Formula & Space group & System & Method & Remark & Result & experiment \\
\hline
Ta-Nb-Mo compound TaNbMo2 & P4/mmm & - & r2SCAN & - & DOS within ~0.2 eV of E_F 0.625 states/eV per atom; average v_F 6.949 10⁵ m/s; Drude plasma energy ħω_p averaged over directions 7.955 eV; basal-plane Drude plasma energy ħω_p 7.986 eV; Drude plasma frequency for light polarized along c 7.893 eV; mean ρ_0 × λ over crystal directions 6.864 10⁻¹⁶ Ω m² & - \\
Ti-W compound Ti5W & Cmmm & - & r2SCAN & - & DOS within ~0.2 eV of E_F 1.348 states/eV per atom & - \\
La3YO & Pm-3m & at 0.5 GPa & optB88-vdW & - & DOS within ~0.2 eV of E_F 0.810 states/eV per atom & - \\
TiAl3-type VPt3 & - & - & SCAN+rVV10 & - & DOS within ~0.2 eV of E_F 0.759 states/eV per atom; average v_F 4.005 10⁵ m/s; spin polarization ratio near the Fermi energy 31.69 %; largest on-site spin moment 1.105 μ_B & VPt3 (phase not stated): ordered moment = 1 μB (for V, 1.7 K, atomically ordered) \\
WV3N4 (tungsten vanadium nitride) & Pmm2 & - & LDA+SOC & - & DOS within ~0.2 eV of E_F 0.332 states/eV per atom & - \\
PtAl4 & I4/mmm & - & PBEsol & - & DOS within ~0.2 eV of E_F 0.344 states/eV per atom; G_H 58.80 GPa; aggregate Young's modulus Y (VRH) 150.0 GPa; C11 212.4 GPa; C12 49.11 GPa; C13 62.58 GPa & - \\
Sc-Ru-Ni compound Sc2RuNi & P4/mmm & - & AM05 & doubtful & DOS within ~0.2 eV of E_F 0.416 states/eV per atom; average v_F 3.835 10⁵ m/s & - \\
Ba-Sr-Au compound BaSrAu4 & P6/mmm & - & HSE12 & - & DOS within ~0.2 eV of E_F 0.270 states/eV per atom & - \\
BaAuGe3 (barium gold germanide) & I4mm & in the BaIrGe3 lattice & HSE06 & - & DOS within ~0.2 eV of E_F 0.172 states/eV per atom & - \\
L12 Pt3In & Pm-3m & - & PBEsol & - & DOS within ~0.2 eV of E_F 0.745 states/eV per atom; average v_F 3.981 10⁵ m/s & - \\
Ca-Ag-Al compound CaAg3Al2 & Cmmm & - & HSEsol+SOC & - & DOS within ~0.2 eV of E_F 0.237 states/eV per atom & - \\
In3NAs2 & P3m1 & +2% biaxial strain in the (10-10) plane & MS0 & - & DOS within ~0.2 eV of E_F 0.116 states/eV per atom; E_strained − E_unstrained 5.120 meV atom⁻¹; direction-averaged in-plane stress σ_ip (positive for tension) 2.061 GPa & - \\
NbTi3C2N2 & I4/mmm & in the HfTi3C2N2 lattice & HSE06 & - & DOS within ~0.2 eV of E_F 0.277 states/eV per atom & - \\
HfTiSe2Te2 & P-3m1 & - & r²SCAN+rVV10 & - & DOS within ~0.2 eV of E_F 0.417 states/eV per atom & - \\
TaWSi2 (tantalum tungsten silicide) & Pm & in the TaWAl2 lattice & PBEsol & - & DOS within ~0.2 eV of E_F 0.606 states/eV per atom; average v_F 3.637 10⁵ m/s; Drude plasma energy ħω_p averaged over directions 4.394 eV; mean ρ_0 × λ over crystal directions 11.92 10⁻¹⁶ Ω m² & - \\
Mg-Sc-Cu-Ag compound MgScCu3Ag & R3m & - & r²SCAN-L & - & DOS within ~0.2 eV of E_F 0.535 states/eV per atom & - \\